BaCaPt2 [Pmmn], (001) surface / DFT-r2SCAN / γ_surf: 0.29 J m⁻²
KRhGe (potassium rhodium germanide) [Pnma, No. 62], (001)-oriented surface / DFT-r2SCAN / γ_surf: 0.19 J m⁻²
Nb₃Au₂ intermetallic [I4/mmm, No. 139], (001)-oriented surface / r2SCAN+rVV10 / γ_surf: 1.96 J m⁻²
MoH2 [P63mc], (10-10) surface / r2SCAN+rVV10 / γ_surf: 1.89 J m⁻²
PtSi₅₁ (platinum silicide) [P1, No. 1], (010)-oriented surface / DFT-r2SCAN / γ_surf: 1.56 J m⁻²
BeInF₃ (beryllium indium fluoride) [Pnma, No. 62], (001)-oriented surface / r2SCAN+rVV10 / γ_surf: 0.25 J m⁻²
BaIr₂ intermetallic [Fd3̄m, No. 227], (111)-oriented surface, alternative termination / DFT-r2SCAN / γ_surf: 0.85 J m⁻²
perovskite potassium trifluoromagnesate (210) [Pm3̄m, No. 221] / DFT-r2SCAN / γ_surf: 0.88 J m⁻²
CsCl-type LaZn (110) / DFT-PBE / γ_surf: 0.77 J m⁻²
NaLuO₂ (sodium lutetium oxide) [R3̄m, No. 166], (101̄4)-oriented surface / DFT-r2SCAN / γ_surf: 0.89 J m⁻²
Pb₅Sn₂Te₈ (lead tin telluride) [P3̄m1, No. 164], (0001)-oriented surface / DFT-r2SCAN / γ_surf: 0.09 J m⁻²
anti-CdI2-type ditantalum carbide (0001) / DFT-PBE / γ_surf: 2.90 J m⁻²
ThNi [Pnma], (101) surface, no spin / DFT-PBE / γ_surf: 1.13 J m⁻²
iron ditelluride (100) [Pa3̄, No. 205] / r2SCAN+rVV10 / γ_surf: 0.51 J m⁻²
ZnAl₈As₉ (zinc aluminum arsenide) [I4̄m2, No. 119], (100)-oriented surface / DFT-r2SCAN / γ_surf: 0.82 J m⁻²
ReGa₄ intermetallic [Im3̄m, No. 229], (110)-oriented surface / DFT-r2SCAN / γ_surf: 1.14 J m⁻²
LiAc₂Rh₃ intermetallic [R3̄m, No. 166], (123̄2)-oriented surface / DFT-r2SCAN / γ_surf: 0.96 J m⁻²
CaAcTeI₃ (101) [P2₁/m, No. 11] / r2SCAN+rVV10 / γ_surf: 0.24 J m⁻²
Tl₂OBr₂Cl₂ (001) [I4/mmm, No. 139] / r2SCAN+rVV10 / γ_surf: 0.10 J m⁻²
SrAgAs [P63/mmc], (10-13) surface / r2SCAN+rVV10 / γ_surf: 0.97 J m⁻²
ErPt intermetallic [Cmcm, No. 63], (010)-oriented surface / DFT-r2SCAN / γ_surf: 1.19 J m⁻²
ordered Cs₀.₅Li₁.₅Pt₃ (0001) [P3̄1m, No. 162], alternative termination / DFT-PBE / γ_surf: 0.51 J m⁻²
CsPd3Hg5 [P6/mmm], (0001) surface / DFT-r2SCAN / γ_surf: 0.35 J m⁻²
dimolybdenum nitride (001) [I4₁/amd, No. 141] / r2SCAN+rVV10 / γ_surf: 2.31 J m⁻²
half-Heusler MgPtSb (111) / DFT-r2SCAN / γ_surf: 0.90 J m⁻²
CrCo₃ intermetallic [Pm3̄m, No. 221], (111)-oriented surface, spin polarisation off / DFT-PBE / γ_surf: 2.53 J m⁻²
Ta2Si [I4/mcm], (211) surface / r2SCAN+rVV10 / γ_surf: 3.01 J m⁻²
AuInCl₆ (gold indium chloride) [C2, No. 5], (101̄)-oriented surface / r2SCAN+rVV10 / γ_surf: 0.21 J m⁻²
ZrVSb (zirconium vanadium antimonide) [P4/nmm, No. 129], (110)-oriented surface / r2SCAN+rVV10 / γ_surf: 1.56 J m⁻²
L21 Au₂ZrIn (111) / DFT-r2SCAN / γ_surf: 0.99 J m⁻²
BaAuSn intermetallic [Imm2, No. 44], (110)-oriented surface / DFT-r2SCAN / γ_surf: 0.67 J m⁻²
Ti3As2S6 [R-3m], (0001) surface / r2SCAN+rVV10 / γ_surf: 0.15 J m⁻²